First-principles data

HISS gives C15 ZrCo2 (space group No. 227) a density of states within about 0.2 eV of the Fermi level of 0.635 states/eV per atom. r2SCAN-L gives hexagonal intermetallic NiAg2Sn2 (space group No. 187) a density of states within about 0.2 eV of the Fermi level of 0.400 states/eV per atom. HSE06 hybrid DFT gives tetragonal intermetallic IrCu8 (space group No. 139) (uniaxially strained by -1.5% along [110]) a density of states within about 0.2 eV of the Fermi level of 0.282 states/eV per atom, an energy relative to the unstrained cell of 0.571 meV/atom and a uniaxial stress, positive in tension of -0.922 GPa. BEEF-vdW predicts that monoclinic intermetallic Pb7Sn3 (space group No. 12) has a density of states within about 0.2 eV of the Fermi level of 0.541 states/eV per atom. r2SCAN meta-GGA predicts that Sn2MoS2Se4 (space group P-3m1) has a density of states within about 0.2 eV of the Fermi level of 0.223 states/eV per atom, a spin polarisation near the Fermi level of 87.41 % and a largest spin moment on one atom of 1.966 μB. DFT (PBEsol) predicts that orthorhombic Pt2Ge3SeTe4 (space group No. 44) has a density of states within about 0.2 eV of the Fermi level of 0.426 states/eV per atom, a shear modulus (Hill average) of 33.24 GPa, a Young's modulus (Hill average) of 87.77 GPa, a Poisson's ratio (Hill average) of 0.320, a longitudinal speed of sound in a polycrystal of 3.754 km/s and a transverse speed of sound in a polycrystal of 1.930 km/s. optPBE-vdW predicts that hexagonal intermetallic LaAgPb (space group No. 186) has a density of states within about 0.2 eV of the Fermi level of 0.200 states/eV per atom. DFT (PBEsol) predicts that hexagonal calcium gold tin germanide CaAu3SnGe (space group No. 187) has a density of states within about 0.2 eV of the Fermi level of 0.453 states/eV per atom, an elastic constant C11 of 76.38 GPa, an elastic constant C12 of 84.25 GPa, an elastic constant C13 of 76.24 GPa, an elastic constant C33 of 151.7 GPa and an elastic constant C44 of 2.78 GPa. TPSS gives tetragonal intermetallic Zr2Zn (space group No. 139) a density of states within about 0.2 eV of the Fermi level of 1.080 states/eV per atom and a mean Fermi velocity of 3.195 10⁵ m/s. r2SCAN meta-GGA predicts that Rb2RuBr6 (space group Fm-3m) (remark: doubtful: the run may have ended in a false, metastable or unconverged electronic or spin state) has a density of states within about 0.2 eV of the Fermi level of 0.671 states/eV per atom. r2SCAN meta-GGA gives rhombohedral hafnium zirconium nitride HfZrN2 (space group No. 166) a density of states within about 0.2 eV of the Fermi level of 0.310 states/eV per atom, a mean Fermi velocity of 8.580 10⁵ m/s, a Drude plasma energy (mean over directions) of 7.893 eV, a Drude plasma energy (in the basal plane) of 8.237 eV, a Drude plasma energy (along c) of 7.157 eV and a resistivity times mean free path, ρλ (mean over directions) of 7.802 10⁻¹⁶ Ω m². OFR2 gives MoPt2 (space group Immm) (-3% uniaxial strain along [010]) a density of states within about 0.2 eV of the Fermi level of 0.607 states/eV per atom, a mean Fermi velocity of 5.161 10⁵ m/s, an energy relative to the unstrained cell of 11.16 meV/atom and a uniaxial stress, positive in tension of -7.804 GPa. vdW-DF3-opt2 gives CaIrCoSi2 (space group I-4m2) a density of states within about 0.2 eV of the Fermi level of 0.342 states/eV per atom. AM05 predicts that trigonal intermetallic BaMgPd2Zn2 (space group No. 164) has a density of states within about 0.2 eV of the Fermi level of 0.423 states/eV per atom. DFT (PBEsol) predicts that HfGeP (space group P4/nmm) has a density of states within about 0.2 eV of the Fermi level of 0.314 states/eV per atom. HSE06 hybrid DFT gives cubic intermetallic TiIrAgGa (space group No. 216) (in the unit cell of TiIrCuGa) a density of states within about 0.2 eV of the Fermi level of 0.613 states/eV per atom and a mean Fermi velocity of 3.980 10⁵ m/s.